According to PBEsol, orthorhombic PbCs2Sb2 (Ibam) has a formation energy of -0.28 eV per atom.
At the PBEsol level, tetragonal Ga2CoNb (P4/mmm) shows a formation energy of -0.31 eV per atom.
At the r2SCAN level, orthorhombic Zn3PbS2Se2 (Cmm2) shows a formation energy of -0.71 eV per atom.
According to PBEsol, cubic BiPtS (P213) has a formation energy of -0.35 eV per atom.
At the SCAN level, TiCuPtAl (F-43m) (remark: doubtful: it includes the strain energy of another functional's geometry) shows a formation energy of -0.95 eV per atom.
According to LDA, rhombohedral RhV2C (R3m) has a formation energy of -0.52 eV per atom.
At the PBEsol level, CoCu2In2 (P3m1) shows a formation energy of 0.10 eV per atom.
At the SCAN level, orthorhombic Al2YB2N5 (Imm2) (remark: doubtful: it includes the strain energy of another functional's geometry) shows a formation energy of -1.09 eV per atom.